{"compound": "GaAgSi2P4", "space_group": "#82", "system": "(103) surface plane", "method": "DFT (r2SCAN)", "surface energy γ [J/m²]": 0.87}
{"compound": "Sn4PbZnNa2", "space_group": "#1", "system": "temperature: 300", "method": "Boltzmann equation in r2SCAN", "directionally averaged lattice thermal conductivity κL at room temperature from the r2SCAN phonon BTE [W m-1 K-1]": 0.75, "smallest eigenvalue of the κL tensor at room temperature (r2SCAN-BTE) [W m-1 K-1]": 0.70, "κph anisotropy ratio (max/min, 300 K, r2SCAN-BTE)": 1.14, "mean fractional phonon linewidth at room temperature from r²SCAN Boltzmann transport calculations [%]": 4.40, "fraction of the phonon thermal conductivity carried by interband tunneling at room temperature (r2SCAN BTE) [%]": 21.00}